{"compound": "Br6LiNaSn2", "space_group": "R3", "system": "neutral Li-on-Sn antisite defect (site 1 of 2), 30-atom cell", "method": "HSE06 hybrid DFT", "remark": "doubtful", "net spin magnetisation per cell [μ_B]": 1, "highest spin moment of any atom [μ_B]": 0.253}
{"compound": "γ-CMo", "space_group": "P-6m2", "system": "Cr on the Mo site, 1 in 18", "method": "HSE06 hybrid DFT", "remark": "doubtful: it includes the strain energy of another functional's geometry", "ΔE_sub [eV]": 1.88}
{"compound": "F6TaTl", "space_group": "R-3m", "system": "(11-20)-oriented surface, 3.9 Å film", "method": "HSE06 hybrid DFT", "theoretical minimum direct band gap [eV]": 6.546}
{"compound": "alpha-AlH4Na", "system": "(101)-oriented surface, 9.0 Å film", "method": "WC", "ionisation energy [eV]": 5.45}
{"compound": "ordered Ba0.5Sr0.25Ca0.25", "space_group": "P4mm", "system": "(110)-oriented surface, 16.9 Å film", "method": "DFT (PBEsol)", "near-Fermi-level density of states (DOS, window half-width ≈ 0.2 eV) [states/eV per atom]": 1.463}
{"compound": "FeGa3Mg2", "space_group": "P63/mmc", "system": "neutral Mg-on-Fe antisite defect, 36-atom cell, from the pure elements", "method": "r²SCAN+rVV10", "ΔEf [eV]": 0.40}
{"compound": "Fr3Y2LuS6", "space_group": "C2/m", "method": "HSE06 hybrid DFT", "Debye temperature (elastic) [K]": 232.6}
{"compound": "MoS4Te2W2", "space_group": "Cm", "system": "two-dimensional structure, 1 layer", "method": "HSE12s", "remark": "doubtful", "E_vac − E_CBM [eV]": 3.15}